When ruthenium thermal ALD on the Ru(0001) surface by alternating RuF₅ and Si₂H₆ pulses (doses: 10 Pa for 2 s then 100 Pa for 10 s, with 5 s purges) is calculated with a mean-field microkinetic model on optB88-vdW//rev-vdW-DF2 (worse than guessing on published processes) (remark: this model missed its lab check; some by-products' volatility is assumed; self-limited growth), the net Ru deposition per ALD cycle at 100 °C is 1.7 atoms/nm², the net Ru deposition per ALD cycle at 300 °C is 6.0 atoms/nm² and the net Ru deposition per ALD cycle at 400 °C is 10 atoms/nm².